Compound	Space group	Case	Method	Result	experiment
trigonal Zn2MgO3	P-3m1	external pressure of 6 GPa	rigid-ion Morse (force field)	mean atomic volume 8.9 Å³ per atom	-
trigonal CrHfCN	P3m1	-	DFT (LDA)	N(E) within ~0.2 eV of EF 0.409 states/eV per atom; mean Fermi velocity ⟨vF⟩ 3.099 10⁵ m/s	-
InTi2N MAX phase	-	-	DFT (LDA)	computed band gap Eg 0.00 eV	band gap 0 eV (Cr2AlC type, a metal, no gap)
triclinic Re2O4Cl5	P1	-	HSE06@PBE	computed band gap Eg 2.06 eV	-